{"compound": "α-cristobalite SiO2(101) at a surface fluorine density of 4.9 nm⁻²", "system": "ligand transfer F* + SiCl4 → Cl* + SiFCl3, which hands Cl to a top Si atom (originally bonded to 3 O and 1 F), surface area of 1.63 nm² per cell", "method": "ωB97M-V//r²SCAN+rVV10", "remark": "r2SCAN+rVV10 missed its lab check on barriers", "energy barrier from the adsorbed state [eV]": 2.14, "energy of the TS referenced to the separated reactants [eV]": 1.75, "activation energy of the reverse reaction, measured from the adsorbed products [eV]": 2.18, "effective activation energy E_a,eff (largest uphill climb from any state to a later one, desorption included) [eV]": 2.14}